DFT results

Calculations on the Mn3Fe(0 1 2) surface (Pmmm, No. 47) with r²SCAN yield a surface energy of 1.92 J/m2.